Task: estimate the result of a collision-limit estimate on ωB97M-V//PBE0-D3(BJ) for the gas-phase reaction Co(triaz)3 → Co(triaz)2 + triaz (triaz: 1,3-diisopropyltriazenido) (remark: not checked against measurements; the functionals disagree widely; a ground state's spin is unsure).
Answer: upper limit of log10 k∞ (k∞ in s⁻¹) at 200 °C 3.6, upper limit of log10 k∞ (k∞ in s⁻¹) at 300 °C 7.3 and upper limit of log10 k∞ (k∞ in s⁻¹) at 400 °C 9.9

Q: What does a collision-limit estimate on CCSD(T)//PBE0-D3(BJ) give for the gas-phase reaction Ti(NMe2)3(Me-amd) → Ti(NMe2)3 + Me-amd (Me-amd: N,N'-dimethylacetamidinato) (remark: not checked against measurements; the program warned about an electronic state)?
A: The upper limit of log10 k∞ (k∞ in s⁻¹) at 200 °C is -24.2, the upper limit of log10 k∞ (k∞ in s⁻¹) at 300 °C is -16.4 and the upper limit of log10 k∞ (k∞ in s⁻¹) at 400 °C is -11.0.

Q: What does a collision-limit estimate on ωB97M(2)//PBE0-D3(BJ) give for the gas-phase reaction Ti(NEtMe)(OMe)3 → Ti(OMe)3 + NEtMe (remark: not checked against measurements)?
A: The upper limit of log10 k∞ (k∞ in s⁻¹) at 200 °C is -12.3, the upper limit of log10 k∞ (k∞ in s⁻¹) at 300 °C is -6.6 and the upper limit of log10 k∞ (k∞ in s⁻¹) at 400 °C is -2.6.

Q: What does a collision-limit estimate on PBE0-D3(BJ) give for the gas-phase reaction TaF5(NH3) → TaF5 + NH3 (remark: not checked against measurements)?
A: The upper limit of log10 k∞ (k∞ in s⁻¹) at 200 °C is 3.3, the upper limit of log10 k∞ (k∞ in s⁻¹) at 300 °C is 5.6 and the upper limit of log10 k∞ (k∞ in s⁻¹) at 400 °C is 7.2.

Q: What does a collision-limit estimate on ωB97M(2)//PBE0-D3(BJ) give for the gas-phase reaction Rh(Me-amd)(CO)2 → Rh(Me-amd)(CO) + CO (Me-amd: N,N'-dimethylacetamidinato) (remark: not checked against measurements)?
A: The upper limit of log10 k∞ (k∞ in s⁻¹) at 300 °C is -1.8 and the upper limit of log10 k∞ (k∞ in s⁻¹) at 400 °C is 1.2.

Task: estimate the result of a collision-limit estimate on CCSD(T)//PBE0-D3(BJ) for the gas-phase reaction [LaMe3]2 → 2 LaMe3 (remark: not checked against measurements).
Answer: upper limit of log10 k∞ (k∞ in s⁻¹) at 200 °C -5.6, upper limit of log10 k∞ (k∞ in s⁻¹) at 300 °C -1.3 and upper limit of log10 k∞ (k∞ in s⁻¹) at 400 °C 1.8

Task: estimate the result of a collision-limit estimate on CCSD(T)//PBE0-D3(BJ) for the gas-phase reaction IrBr4 → IrBr3 + Br (remark: not checked against measurements; a ground state's spin is unsure; the program warned about an electronic state).
Answer: upper limit of log10 k∞ (k∞ in s⁻¹) at 200 °C -2.6, upper limit of log10 k∞ (k∞ in s⁻¹) at 300 °C 0.7 and upper limit of log10 k∞ (k∞ in s⁻¹) at 400 °C 3.1

Q: What does a collision-limit estimate on ωB97M-V//PBE0-D3(BJ) give for the gas-phase reaction IrCp(CO)(SMe2) → IrCp(SMe2) + CO (remark: not checked against measurements; a ground state's spin is unsure)?
A: The upper limit of log10 k∞ (k∞ in s⁻¹) at 400 °C is -2.7.

Q: What does a collision-limit estimate on PBE0-D3(BJ) give for the gas-phase reaction LaCp2(NiPr2) → LaCp2 + NiPr2 (remark: not checked against measurements)?
A: The upper limit of log10 k∞ (k∞ in s⁻¹) at 200 °C is -15.7, the upper limit of log10 k∞ (k∞ in s⁻¹) at 300 °C is -9.2 and the upper limit of log10 k∞ (k∞ in s⁻¹) at 400 °C is -4.7.

Q: What does a collision-limit estimate on PBE0-D3(BJ) give for the gas-phase reaction ZnCpMe → ZnCp + Me (remark: not checked against measurements)?
A: The upper limit of log10 k∞ (k∞ in s⁻¹) at 200 °C is -14.6, the upper limit of log10 k∞ (k∞ in s⁻¹) at 300 °C is -8.9 and the upper limit of log10 k∞ (k∞ in s⁻¹) at 400 °C is -4.9.

Q: What does a collision-limit estimate on CCSD(T)//PBE0-D3(BJ) give for the gas-phase reaction Mn(SiH3)(CO)5 → Mn(CO)5 + SiH3 (remark: not checked against measurements; a large T1 diagnostic)?
A: The upper limit of log10 k∞ (k∞ in s⁻¹) at 200 °C is -11.2, the upper limit of log10 k∞ (k∞ in s⁻¹) at 300 °C is -6.0 and the upper limit of log10 k∞ (k∞ in s⁻¹) at 400 °C is -2.4.

Task: estimate the result of a collision-limit estimate on ωB97M-V//PBE0-D3(BJ) for the gas-phase reaction Cu(nacnac)(PH3) → Cu(nacnac) + PH3 (nacnac: N,N'-dimethyl-2,4-pentanediiminato) (remark: not checked against measurements).
Answer: upper limit of log10 k∞ (k∞ in s⁻¹) at 200 °C 6.2, upper limit of log10 k∞ (k∞ in s⁻¹) at 300 °C 8.2 and upper limit of log10 k∞ (k∞ in s⁻¹) at 400 °C 9.5

Task: estimate the result of a collision-limit estimate on ωB97M(2)//PBE0-D3(BJ) for the gas-phase reaction V(SiMe3)Cl3 → VCl3 + SiMe3 (remark: not checked against measurements).
Answer: upper limit of log10 k∞ (k∞ in s⁻¹) at 200 °C -0.9, upper limit of log10 k∞ (k∞ in s⁻¹) at 300 °C 2.6 and upper limit of log10 k∞ (k∞ in s⁻¹) at 400 °C 5.1

Q: What does a collision-limit estimate on PBE0-D3(BJ) give for the gas-phase reaction Sb(CF3)3 → Sb(CF3)2 + CF3 (remark: not checked against measurements)?
A: The upper limit of log10 k∞ (k∞ in s⁻¹) at 300 °C is 0.5.

Task: estimate the result of a collision-limit estimate on PBE0-D3(BJ) for the gas-phase reaction La(Me-amd)3 → La(Me-amd)2 + Me-amd (Me-amd: N,N'-dimethylacetamidinato) (remark: not checked against measurements).
Answer: upper limit of log10 k∞ (k∞ in s⁻¹) at 200 °C -27.9, upper limit of log10 k∞ (k∞ in s⁻¹) at 300 °C -19.5 and upper limit of log10 k∞ (k∞ in s⁻¹) at 400 °C -13.7

Task: estimate the result of a collision-limit estimate on PBE0-D3(BJ) for the gas-phase reaction Cu(acac)(CNMe) → Cu(acac) + CNMe (CNMe: methyl isocyanide, acac: acetylacetonato) (remark: not checked against measurements).
Answer: upper limit of log10 k∞ (k∞ in s⁻¹) at 200 °C -2.6, upper limit of log10 k∞ (k∞ in s⁻¹) at 300 °C 0.9 and upper limit of log10 k∞ (k∞ in s⁻¹) at 400 °C 3.3